Calculated properties

According to r²SCAN+rVV10, Ba<sub>2</sub>Ga<sub>2</sub>As<sub>2</sub>P (space group C2/m) has a band centre from the Fermi level (filled shells, As 4s) of -11.04 eV, an electrons per atom (filled shells, As 4p) of 4.1, a band centre from the Fermi level (filled shells, As 4p) of -3.18 eV, an electrons per atom (filled shells, P 3p) of 4.5 and a band centre from the Fermi level (filled shells, P 3p) of -2.74 eV. According to DFT-r2SCAN, Na<sub>2</sub>DyTmS<sub>4</sub> (sodium dysprosium thulium sulfide) (space group P2/m) has an electron density of states mass of 1.1 m_e, an effective density of conduction states at 300 K of 3e+19 per cm³, a distance to the next conduction band of 0.02 eV, a hole mass of 0.96 m_e, a hole density of states mass of 1.9 m_e and an effective density of valence states at 300 K of 6.6e+19 per cm³. According to DFT-r2SCAN, Ba<sub>2</sub>NiSi<sub>3</sub> (barium nickel silicide) (space group P-62m) has an energy of formation of -0.55 eV per atom. At the DFT-r2SCAN level, intermetallic La<sub>3</sub>PtAg<sub>2</sub> (space group Cmmm) shows a permittivity at 633 nm (ε1) of -0.96 and a permittivity at 633 nm (ε2) of 13. According to r²SCAN+U, Na<sub>3</sub>MnIn<sub>3</sub>O<sub>8</sub> (sodium manganese indium oxide) (space group R-3m) has an energy of formation of -1.93 eV per atom. At the DFT-r2SCAN level, intermetallic Y<sub>2</sub>MgPd<sub>5</sub>Zn<sub>2</sub> (space group P4/mbm) shows a volume of 17.6 Å³ per atom. According to DFT-r2SCAN, intermetallic Ti<sub>2</sub>TaPt<sub>5</sub> (space group Ibam) has a states at the Fermi level per eV per atom of its element (Ti 3d) of 0.73, a states at the Fermi level per eV per atom of its element (Ta 5d) of 0.58 and a states at the Fermi level per eV per atom of its element (Pt 5d) of 0.19. At the DFT-r2SCAN level, intermetallic La<sub>2</sub>ScAl<sub>2</sub> (space group P4/mbm) shows a theoretical band gap of 0.00 eV. At the DFT-r2SCAN level, intermetallic VPt<sub>7</sub> (space group I4/mmm) shows a sizes of spin moments (with spin-orbit coupling, V) of 1.40 μB and a net spin moment (with spin-orbit coupling) of 1.44 μB per formula unit. At the r²SCAN+U+rVV10 level, RbVCl<sub>5</sub> (rubidium vanadium chloride) (space group Imm2) shows an other spins edge below the valence band top of 0.60 eV and an other spins edge above the conduction band bottom of 0.77 eV. According to DFT-r2SCAN, intermetallic Mn<sub>3</sub>FePd<sub>12</sub> (space group P4/mmm) has a volume of 14.7 Å³ per atom. At the DFT-r2SCAN level, intermetallic Ti<sub>6</sub>Ir<sub>5</sub>Zn (space group C2/m) shows a unscreened plasma energy of free electrons of 2.56 eV, a least unscreened plasma energy over polarisations of 1.97 eV, a lowest plasmon of 14.01 eV, a sunlight absorbed by an opaque piece of 43 %, a daylight through a 10 nm film of 18 % and a width of hyperbolic range of 0.00 eV.